| Compound | Functional | E_rel (first electron) [eV] | E_opt of the first trapped electron [eV] | Binding energy E_bind [eV] |
|---|---|---|---|---|
| Ti–V_O pair (threefold O site) in HfO2 at Δμ(O) = −3 eV | VASP (PBEsol, Makov-Payne) | 0.955 | 2.40 | 0.485 |